DFT results

bare TiN(100), surface Ti atom (bonded to 5 N, and to N of the adsorbate; 0.1 Å below the adsorbate-free surface's top heavy atom) beside intact adsorbed trisilylamine, coverage 0.86 per nm² by r2SCAN ΔSCF on r2SCAN+rVV10 geometries (remark: its lab check passed, but had no case like this; its calibration, in a metal, may not carry over; at best metastable, as a reacted form is lower) -> Ti 2p3/2 core-level binding energy relative to EF (calibrated against one experimental peak) 454.64 eV
clean C54 TiSi2(001) surface, surface Ti atom (bonded to 8 Si, and to O of the adsorbate; level with the adsorbate-free surface's top heavy atom; one of 2 alike) beside intact adsorbed CF3COOH, at a coverage of 0.64/nm² by r2SCAN ΔSCF on r2SCAN+rVV10 geometries (remark: its lab check passed, but had no case like this; the thin slab distorts; the surface is metastable, as it has a lower form; its calibration, in a metal, may not carry over) -> Ti 2p3/2 core-level binding energy relative to EF (calibrated against one experimental peak) 453.92 eV